At the PBEsol0 level, triclinic Fe3AlInSi3 (P-1) (+1% (001) biaxial strain) (remark: doubtful) shows a theoretical smallest direct gap of 1.643 eV.